First-principles data

PBEsol run on In7P6As (space group R3m) (remark: doubtful: the gap is so narrow that the bands may be inverted) finished: CBM effective mass = 0.03 mₑ
vdW-DF-cx run on MnCuRbS2 (space group I-4m2), +1% (100) biaxial strain finished: CBM effective mass = 0.92 mₑ
PBE run on ordered Ge0.5Si0.5O2 (space group Pc), uniaxial [010] strain of +1% finished: CBM effective mass = 0.63 mₑ
PBEsol run on ordered GaP0.5As0.5 (space group Cm), uniaxial [001] strain of +0.8% finished: CBM effective mass = 0.15 mₑ
PBEsol run on Zn3Mg2S4Se (space group R3m), +4.5% biaxial strain parallel to (0001), zero out-of-plane strain finished: CBM effective mass = 0.16 mₑ
r2SCAN run on AlInO3 (space group R32), uniaxial [0001] strain of +1.5% finished: CBM effective mass = 0.29 mₑ
rev-vdW-DF2 run on HfS2 (space group P-3m1), at the lattice parameters of HfSe2 finished: CBM effective mass = 0.72 mₑ
GLLB-SC run on Ga3P2As (space group P3m1) (remark: doubtful) finished: CBM effective mass = 0.20 mₑ
PBE run on Mg2CaSb2 (space group P-3m1) finished: CBM effective mass = 0.30 mₑ
PBE run on HgMnTe2 (space group Cm) (remark: doubtful: the gap is so narrow that the bands may be inverted) finished: CBM effective mass = 0.05 mₑ
LDA run on Pb2KRbCl6 (space group P4/mmm) finished: CBM effective mass = 0.22 mₑ
PBE run on Sn3HfO8 (space group Pmmm), [100]–[001] shear strain: +1.5% (remark: doubtful: the differences between the cells may be largely numerical noise or rounding) finished: CBM effective mass = 0.24 mₑ
r2SCAN run on Mg5Sn2O7 (space group C2/m) finished: CBM effective mass = 0.39 mₑ
PBE run on ordered Ge0.25Si0.75O2 (space group Pmmm), uniaxial [001] strain of -1.5% finished: CBM effective mass = 0.42 mₑ
PBEsol run on BaAl2ZrO6 (space group R32) finished: CBM effective mass = 1.30 mₑ
r2SCAN+rVV10 run on BePb4SSe4 (space group I4mm) finished: CBM effective mass = 0.34 mₑ
vdW-DF run on h-BN, +3% (0001) biaxial strain finished: CBM effective mass = 0.54 mₑ
PBEsol run on TaK2SbO6 (space group Fm-3m) finished: CBM effective mass = 0.36 mₑ
PBE run on Nb2InScO8 (space group P2), [001]–[010] shear strain: +1.5% finished: CBM effective mass = 1.88 mₑ
PBEsol run on ordered AlAs0.5P0.5 (space group F-43m) finished: CBM effective mass = 0.31 mₑ
PBEsol run on Sn3Ge3N8 (space group P-6), +2% uniaxial strain along [1-100], other dimensions held (remark: doubtful: the differences between the cells may be largely numerical noise or rounding) finished: CBM effective mass = 0.15 mₑ
r2SCAN run on HfFe2SrO6 (space group R3), +3% biaxial strain parallel to (0001), zero out-of-plane strain (remark: doubtful) finished: CBM effective mass = 5.38 mₑ
PBE run on SnSe, sheet (remark: doubtful) finished: CBM effective mass = 0.13 mₑ
rSCAN run on SnRbCsCl6 (space group F-43m) finished: CBM effective mass = 0.53 mₑ
PBE run on TaAlSr2O6 (space group P4/mmm), [001]–[100] shear strain: +3.6% (remark: doubtful) finished: CBM effective mass = 0.42 mₑ
LDA run on InZn2LiTe4 (space group I-42m), external pressure of 0.5 GPa finished: CBM effective mass = 0.12 mₑ
LDA run on ordered Ge2.5Si0.5N4 (space group R-3m), uniaxial [1-100] strain of -1.2% finished: CBM effective mass = 0.36 mₑ
PBE run on GeF2 (space group P212121) finished: CBM effective mass = 1.21 mₑ
SCAN run on ordered Sn0.25Si0.75O2 (space group P3m1) finished: CBM effective mass = 0.79 mₑ
r2SCAN run on LaMgKH6 (space group P3m1) (remark: doubtful) finished: CBM effective mass = 1.15 mₑ
PBE run on Al2GaInS6 (space group R3) finished: CBM effective mass = 0.16 mₑ
PBEsol run on FeAsS (space group P2_1/c), +1% (100) biaxial strain finished: CBM effective mass = 2.84 mₑ